crystal; space group; case; functional; remark; ionization energy [eV]
SbSeCl; P3m1; ultrathin sheet, 2-layer; HSE06+D3(BJ); doubtful; 5.40
MgS2 (11-20); R-3m; 3.9 Å thick film; DFT-LDA; -; 5.75
BeCuGaSe3 (010); Cm; 7.7 Å thick film; TASK; -; 5.21
Cs2AgRhF6 (110); Fm-3m; 12.4 Å thick film; HSE12; -; 6.93